DFT results

Formula  Symmetry  Functional  Plasma energy [eV]  Root-mean-square Fermi velocity [×10⁵ m/s]  λ × ρ_0 [×10⁻¹⁶ Ω m²]  Smallest principal plasma frequency [eV]  ω_p,max [eV]  Resistivity–mean free path product along the best axis [×10⁻¹⁶ Ω m²]
ScAu5  C2/m  r2SCAN meta-GGA  5.03  6.75  14.0  4.80  5.40  12.9
ZrPoS  P3m1  r²SCAN+rVV10  1.70  3.30  72.5  0.42  2.06  51.0
Sr3In2Si2  Immm  r2SCAN meta-GGA  2.41  5.11  44.2  0.90  3.04  25.1
SrCa2Au2  Cmc21  r2SCAN meta-GGA  2.88  4.29  27.6  2.80  3.01  24.8
AuSn2S  R-3m  r2SCAN meta-GGA  6.21  9.23  12.7  6.11  6.43  11.0
LiNpZrSe4  Imma  r²SCAN+rVV10  0.36  1.52  641  0.20  0.43  425
BaCa2  Immm  r2SCAN meta-GGA  2.01  2.86  36.7  1.95  2.14  32.8
Ti5TaCo6  Cmmm  r2SCAN meta-GGA  3.89  3.39  11.9  3.85  3.96  11.8